DFT results

1. beta-Si3N4 in P63/m, C on N's site next to Si on N's site, charge -1, spin 1/2, on the N site with 3 Si at a mean 1.73 Å and the N site with 3 Si at a mean 1.73 Å, about C1 symmetry: DFT-HSE06 (remark: this charge is never the stable one) net spin on all the C atoms 0.08 electrons, net spin on all the N atoms 0.27 electrons, net spin on all the Si atoms 0.64 electrons
2. HfO2 in Pca21, C on O's site next to Ta on Hf's site, charge 0, spin 1/2, on the O site with 3 Hf at a mean 2.10 Å, about C1 symmetry: DFT-HSE06 (remark: this charge is never the stable one; the electron may be partly the host's own) net spin on all the C atoms 0.67 electrons, net spin on all the Hf atoms 0.02 electrons, net spin on all the O atoms 0.23 electrons, net spin on all the Ta atoms 0.08 electrons
3. C in Fd-3m, vanadium (V, which isn't a vacancy) on C's site, charge 0, spin 1/2, about D2d symmetry: DFT-HSE06 net spin on all the C atoms 0.09 electrons, net spin on all the V atoms 0.91 electrons
4. 4H-silicon carbide in P63mc, vanadium replacing silicon paired with fluorine replacing carbon, 4H polytype, q = +2, S = 1, C(h) and Si(k) sites, near-C1: PBEsol on HSE06 geometries net spin on all the C atoms 0.03 electrons, net spin on all the F atoms 0.06 electrons, net spin on all the Si atoms 0.15 electrons, net spin on all the V atoms 1.75 electrons
5. ordered Hf0.5Zr0.5O2 in Pc, scandium replacing hafnium paired with carbon replacing oxygen, polar orthorhombic, layer-by-layer Hf/Zr ordering on (001), defect charge +2, total spin 1/2, O site (nearest neighbors: 1 Hf + 2 Zr, avg. 2.11 Å), defect point group ≈ C1: PBEsol on HSE06 geometries net spin on all the C atoms 0.48 electrons, net spin on all the Hf atoms 0.01 electrons, net spin on all the O atoms 0.29 electrons, net spin on all the Sc atoms 0.09 electrons, net spin on all the Zr atoms 0.14 electrons